compound & space group & system & theory & remark & result \\
\hline
Sn2Si2Ge3C & Cmm2, no. 35 & - & PBEsol+D3 & - & formation energy 0.32 eV per atom \\
CaSrI4 & P2/m, no. 10 & - & HSE06+D3 & without LO-TO splitting & highest zone-center phonon 188 cm⁻¹ \\
Nb4Co3Ir & I4/mmm & -4.5% uniaxial strain along [110] & DFT-HSE06 & - & volume 14.2 Å³ per atom \\
Ni2GeSb & P-6m2, no. 187 & - & DFT-r2SCAN & - & formation energy -0.22 eV per atom \\